Simulation summary

According to DFT-PBEsol, a (11-20)-oriented surface of trigonal MnFe2Ni [P3m1] (d_slab = 6.1 Å) (remark: doubtful: the cells may differ in a second way, such as a distortion that only some of them made, so their differences needn't come from the stated change) has an electron work function of 4.1 eV.